diamond cubic Si in Fd-3m, Ga on Si's site next to Ga on Si's site, charge -1, spin 1/2, about D3d symmetry, nucleus: Si with 4 Si at 2.34 to 2.36 Å, 3.88 Å from the atom with the most spin, mean of 12 alike
functional: PBEsol on HSE06 geometries
net spin on the atom (in its Voronoi cell): 0.002 electrons